Calculated properties

Task: estimate the DFT-PBE result for Na₄IrO₄ (I4/m) (under an applied pressure of 15 GPa).
Answer: calculated band gap E_g 0.0 eV

Task: estimate the HSE06@PBE result for cotunnite (PbCl₂) (Pnma) (uniaxial [100] strain of -1.6%).
Answer: calculated band gap E_g 4.7 eV
In the lab, unstrained PbCl2 (orthorhombic, Pnma) shows a band gap of 4.86 eV (5 K, from n=1 and n=2 excitons, assumed hydrogenic, exciton series).